DFT results

HfPt in contact with a-Al₂O₃; r2SCAN meta-GGA (remark: a learned potential made the glass); Φ_m of the separated electrode: 3.69 eV; unrelaxed W_sep: 3.29 J/m²
LaPt in contact with a-HfO₂; r2SCAN meta-GGA (remark: a learned potential made the glass); Φ_m of the separated electrode: 2.63 eV; unrelaxed W_sep: 2.82 J/m²
HfIr on amorphous HfSiO4; r2SCAN meta-GGA (remark: a learned potential made the glass); Φ_m of the separated electrode: 3.51 eV; unrelaxed W_sep: 2.66 J/m²
CaLa on amorphous HfSiO4; r2SCAN meta-GGA (remark: a learned potential made the glass); Φ_m of the separated electrode: 2.70 eV
Pt₃Y in contact with a-HfSiO₄; r2SCAN meta-GGA (remark: a learned potential made the glass); Φ_m of the separated electrode: 3.39 eV; unrelaxed W_sep: 1.61 J/m²
Pt₃Cu in contact with a-ZrO₂; r2SCAN meta-GGA (remark: a learned potential made the glass); Φ_m of the separated electrode: 5.02 eV; unrelaxed W_sep: 1.63 J/m²
Ni in contact with a-HfO₂; r2SCAN meta-GGA (remark: a learned potential made the glass); Φ_m of the separated electrode: 4.34 eV; unrelaxed W_sep: 2.05 J/m²
Ru₃Pt in contact with a-HfSiO₄; r2SCAN meta-GGA (remark: a learned potential made the glass); Φ_m of the separated electrode: 4.70 eV; unrelaxed W_sep: 1.11 J/m²
IrOs on amorphous HfO2; r2SCAN meta-GGA (remark: a learned potential made the glass); Φ_m of the separated electrode: 4.98 eV; unrelaxed W_sep: 2.14 J/m²
HfOs in contact with a-ZrO₂; r2SCAN meta-GGA (remark: a learned potential made the glass); Φ_m of the separated electrode: 3.66 eV; unrelaxed W_sep: 4.32 J/m²
Ir in contact with a-HfO₂; r2SCAN meta-GGA (remark: a learned potential made the glass); Φ_m of the separated electrode: 5.25 eV; unrelaxed W_sep: 1.91 J/m²
Y₃Ta in contact with a-HfO₂; r2SCAN meta-GGA (remark: a learned potential made the glass); Φ_m of the separated electrode: 3.02 eV
BaOs in contact with a-HfSiO₄; r2SCAN meta-GGA (remark: a learned potential made the glass); Φ_m of the separated electrode: 2.27 eV
Ba₃Au in contact with a-Al₂O₃; r2SCAN meta-GGA (remark: a learned potential made the glass); Φ_m of the separated electrode: 2.29 eV
IrRh on amorphous HfO2; r2SCAN meta-GGA (remark: a learned potential made the glass); Φ_m of the separated electrode: 4.79 eV; unrelaxed W_sep: 1.75 J/m²
W in contact with a-Al₂O₃; r2SCAN meta-GGA (remark: a learned potential made the glass); Φ_m of the separated electrode: 4.41 eV; unrelaxed W_sep: 2.44 J/m²
Ru on amorphous HfO2; r2SCAN meta-GGA (remark: a learned potential made the glass); Φ_m of the separated electrode: 4.50 eV; unrelaxed W_sep: 2.03 J/m²